Calculated properties

Within r²SCAN+rVV10, RuO4 adsorbed on a full inhibitor layer of iodoethane (bound by EtI → C2H4* + I* + ½ H2; 2.5 per nm²) on bare Ru(0001) surface (1.57 nm² supercell) (remark: the inhibitors move aside, over an unknown barrier) is found to have a shortest distance from the molecule's O to the surface's Ru of 1.94 Å, a height of the precursor's Ru above the undisturbed layer's top heavy atom of 0.6 Å and a net Bader charge of the adsorbed molecule of -1.43 e.